Simulation summary

CsRbLi2SiO4 (space group P-1, #2); r2SCAN; energy relative to the composition-weighted average of Rb2Li2SiO4 and Cs2Li2SiO4 in their P-1 forms: -4.038 meV/atom
CsRb3Li4Si2O8 (space group P1, #1); HSE06 (remark: doubtful: it includes the strain energy of another functional's geometry); energy relative to the composition-weighted average of Rb2Li2SiO4 and Cs2Li2SiO4 in their P-1 forms: -0.103 meV/atom